Calculated properties

PBEsol predicts that Pt_6/θ-TaN(0001) with 1 ML NH occupying the next N sites (minimum-energy configuration found, non-reacted with the surface) (remark: the same calculation in r2SCAN+rVV10 missed its lab check; a larger cell may hold a lower, longer shape; rests on an intact structure that is metastable against reacting with the surface; the program warned about an electronic state; an idealized termination) has a binding energy per atom against free atoms (positive if bound) of 4.16 eV.
PBEsol gives a cluster of 4 Bi atoms on adsorbate-free Ge(100) in the p(2×2) buckled-dimer reconstruction (minimum-energy configuration found, non-reacted with the surface) (remark: the same calculation in r2SCAN+rVV10 missed its lab check) a binding energy per atom against free atoms (positive if bound) of 3.21 eV and an energy to split into adsorbed clusters of 2 and 2 atoms of -0.22 eV.
rev-vdW-DF2 predicts that 5-atom Bi cluster on a free-standing MoS2 monolayer with 1/16 of the top-layer S atoms removed (minimum-energy configuration found, non-reacted with the surface) (remark: the same calculation in r2SCAN+rVV10 missed its lab check) has a binding energy per atom against free atoms (positive if bound) of 2.59 eV.